Computed values

| crystal | symmetry | method | result |
|---|---|---|---|
| NiPd6Al | No. 65 | r²SCAN | plasma frequency ω_p 3.41 eV; square root of the mean-square Fermi velocity 3.45 ×10⁵ m/s; resistivity–mean free path product (ρλ) 16.8 ×10⁻¹⁶ Ω m²; ħω_p,min 2.72 eV; ħω_p (max) 3.74 eV; ρ × λ (best axis) 13.9 ×10⁻¹⁶ Ω m² |
| Au5AlSn4 | No. 2 | r²SCAN | plasma frequency ω_p 6.76 eV; square root of the mean-square Fermi velocity 10.2 ×10⁵ m/s; resistivity–mean free path product (ρλ) 11.7 ×10⁻¹⁶ Ω m²; ħω_p,min 6.44 eV; ħω_p (max) 7.05 eV; ρ × λ (best axis) 10.8 ×10⁻¹⁶ Ω m² |
| La5Pd | No. 65 | r²SCAN | plasma frequency ω_p 3.27 eV; square root of the mean-square Fermi velocity 3.35 ×10⁵ m/s; resistivity–mean free path product (ρλ) 16.7 ×10⁻¹⁶ Ω m²; ħω_p,min 3.02 eV; ħω_p (max) 3.59 eV; ρ × λ (best axis) 14.0 ×10⁻¹⁶ Ω m² |
| Ti5Pt6Cu | No. 71 | r²SCAN | plasma frequency ω_p 2.63 eV; square root of the mean-square Fermi velocity 2.63 ×10⁵ m/s; resistivity–mean free path product (ρλ) 23.5 ×10⁻¹⁶ Ω m²; ħω_p,min 2.20 eV; ħω_p (max) 3.05 eV; ρ × λ (best axis) 16.8 ×10⁻¹⁶ Ω m² |
| V5W3 | Cmmm | r²SCAN | plasma frequency ω_p 6.81 eV; square root of the mean-square Fermi velocity 4.87 ×10⁵ m/s; resistivity–mean free path product (ρλ) 5.61 ×10⁻¹⁶ Ω m²; ħω_p,min 6.67 eV; ħω_p (max) 6.88 eV; ρ × λ (best axis) 5.27 ×10⁻¹⁶ Ω m² |
| ScZr3C4 | No. 13 | r²SCAN | plasma frequency ω_p 4.79 eV; square root of the mean-square Fermi velocity 6.29 ×10⁵ m/s; resistivity–mean free path product (ρλ) 14.0 ×10⁻¹⁶ Ω m²; ħω_p,min 4.68 eV; ħω_p (max) 4.88 eV; ρ × λ (best axis) 13.8 ×10⁻¹⁶ Ω m² |
| Hf2TiRh9 | No. 123 | r²SCAN | plasma frequency ω_p 5.50 eV; square root of the mean-square Fermi velocity 4.61 ×10⁵ m/s; resistivity–mean free path product (ρλ) 8.24 ×10⁻¹⁶ Ω m²; ħω_p,min 5.09 eV; ħω_p (max) 5.70 eV; ρ × λ (best axis) 7.64 ×10⁻¹⁶ Ω m² |
| AgGaAl5 | No. 123 | r²SCAN | plasma frequency ω_p 9.01 eV; square root of the mean-square Fermi velocity 11.6 ×10⁵ m/s; resistivity–mean free path product (ρλ) 7.52 ×10⁻¹⁶ Ω m²; ħω_p,min 7.70 eV; ħω_p (max) 9.60 eV; ρ × λ (best axis) 6.76 ×10⁻¹⁶ Ω m² |
| Ba2SrYSe4 | No. 10 | r²SCAN+rVV10 | plasma frequency ω_p 3.19 eV; square root of the mean-square Fermi velocity 6.85 ×10⁵ m/s; resistivity–mean free path product (ρλ) 33.4 ×10⁻¹⁶ Ω m²; ħω_p,min 2.99 eV; ħω_p (max) 3.36 eV; ρ × λ (best axis) 30.9 ×10⁻¹⁶ Ω m² |
| BaPt5Ga2 | No. 71 | r²SCAN | plasma frequency ω_p 4.20 eV; square root of the mean-square Fermi velocity 6.52 ×10⁵ m/s; resistivity–mean free path product (ρλ) 19.6 ×10⁻¹⁶ Ω m²; ħω_p,min 3.55 eV; ħω_p (max) 4.53 eV; ρ × λ (best axis) 17.3 ×10⁻¹⁶ Ω m² |
| SrAu3Al3 | No. 59 | r²SCAN | plasma frequency ω_p 4.71 eV; square root of the mean-square Fermi velocity 7.73 ×10⁵ m/s; resistivity–mean free path product (ρλ) 17.8 ×10⁻¹⁶ Ω m²; ħω_p,min 3.40 eV; ħω_p (max) 5.83 eV; ρ × λ (best axis) 11.8 ×10⁻¹⁶ Ω m² |
| Ca4Cu3Si | Pmm2 | r²SCAN | plasma frequency ω_p 3.32 eV; square root of the mean-square Fermi velocity 4.51 ×10⁵ m/s; resistivity–mean free path product (ρλ) 22.3 ×10⁻¹⁶ Ω m²; ħω_p,min 2.00 eV; ħω_p (max) 4.08 eV; ρ × λ (best axis) 15.5 ×10⁻¹⁶ Ω m² |
| SrFe3Ge2 | No. 194 | r²SCAN | plasma frequency ω_p 4.24 eV; square root of the mean-square Fermi velocity 4.79 ×10⁵ m/s; resistivity–mean free path product (ρλ) 14.4 ×10⁻¹⁶ Ω m²; ħω_p,min 1.51 eV; ħω_p (max) 5.08 eV; ρ × λ (best axis) 10.2 ×10⁻¹⁶ Ω m² |
| Ba3Ag9Zn2 | No. 71 | r²SCAN | plasma frequency ω_p 3.59 eV; square root of the mean-square Fermi velocity 5.98 ×10⁵ m/s; resistivity–mean free path product (ρλ) 24.3 ×10⁻¹⁶ Ω m²; ħω_p,min 2.66 eV; ħω_p (max) 4.30 eV; ρ × λ (best axis) 17.6 ×10⁻¹⁶ Ω m² |
| Y2Pd3Ga4Al | No. 115 | r²SCAN | plasma frequency ω_p 5.23 eV; square root of the mean-square Fermi velocity 6.12 ×10⁵ m/s; resistivity–mean free path product (ρλ) 11.7 ×10⁻¹⁶ Ω m²; ħω_p,min 3.22 eV; ħω_p (max) 5.98 eV; ρ × λ (best axis) 8.93 ×10⁻¹⁶ Ω m² |
| CaIn3Ga | No. 12 | r²SCAN | plasma frequency ω_p 5.08 eV; square root of the mean-square Fermi velocity 8.29 ×10⁵ m/s; resistivity–mean free path product (ρλ) 17.0 ×10⁻¹⁶ Ω m²; ħω_p,min 3.45 eV; ħω_p (max) 6.07 eV; ρ × λ (best axis) 12.7 ×10⁻¹⁶ Ω m² |
| Hf3NbRu2 | No. 123 | r²SCAN | plasma frequency ω_p 4.79 eV; square root of the mean-square Fermi velocity 4.96 ×10⁵ m/s; resistivity–mean free path product (ρλ) 11.3 ×10⁻¹⁶ Ω m²; ħω_p,min 3.78 eV; ħω_p (max) 5.23 eV; ρ × λ (best axis) 9.37 ×10⁻¹⁶ Ω m² |
| CaRhPdSn2 | No. 129 | r²SCAN | plasma frequency ω_p 4.33 eV; square root of the mean-square Fermi velocity 6.77 ×10⁵ m/s; resistivity–mean free path product (ρλ) 18.9 ×10⁻¹⁶ Ω m²; ħω_p,min 3.32 eV; ħω_p (max) 4.76 eV; ρ × λ (best axis) 15.4 ×10⁻¹⁶ Ω m² |
| CoPd3 | No. 221 | r²SCAN | plasma frequency ω_p 6.14 eV; square root of the mean-square Fermi velocity 4.96 ×10⁵ m/s; resistivity–mean free path product (ρλ) 8.18 ×10⁻¹⁶ Ω m²; spin polarization P of the electric current 28 % |
| CoRh2Ir | No. 119 | r²SCAN | plasma frequency ω_p 5.97 eV; square root of the mean-square Fermi velocity 4.96 ×10⁵ m/s; resistivity–mean free path product (ρλ) 7.42 ×10⁻¹⁶ Ω m²; ħω_p,min 5.69 eV; ħω_p (max) 6.11 eV; ρ × λ (best axis) 7.41 ×10⁻¹⁶ Ω m² |
| Ti3Pd4 | R-3 | r²SCAN | plasma frequency ω_p 2.47 eV; square root of the mean-square Fermi velocity 2.18 ×10⁵ m/s; resistivity–mean free path product (ρλ) 18.8 ×10⁻¹⁶ Ω m²; ħω_p,min 2.18 eV; ħω_p (max) 2.97 eV; ρ × λ (best axis) 13.8 ×10⁻¹⁶ Ω m² |
| Sc4MoRu5 | No. 123 | r²SCAN | plasma frequency ω_p 4.87 eV; square root of the mean-square Fermi velocity 5.06 ×10⁵ m/s; resistivity–mean free path product (ρλ) 12.0 ×10⁻¹⁶ Ω m²; ħω_p,min 2.49 eV; ħω_p (max) 5.70 eV; ρ × λ (best axis) 9.05 ×10⁻¹⁶ Ω m² |
| Sr2Ni2Ga3 | C2/m | r²SCAN | plasma frequency ω_p 3.63 eV; square root of the mean-square Fermi velocity 4.80 ×10⁵ m/s; resistivity–mean free path product (ρλ) 19.5 ×10⁻¹⁶ Ω m²; ħω_p,min 2.92 eV; ħω_p (max) 4.29 eV; ρ × λ (best axis) 15.3 ×10⁻¹⁶ Ω m² |
| Sc3MnAl3Sn2 | No. 189 | r²SCAN | plasma frequency ω_p 2.10 eV; square root of the mean-square Fermi velocity 2.29 ×10⁵ m/s; resistivity–mean free path product (ρλ) 29.0 ×10⁻¹⁶ Ω m²; ħω_p,min 1.88 eV; ħω_p (max) 2.49 eV; ρ × λ (best axis) 22.5 ×10⁻¹⁶ Ω m² |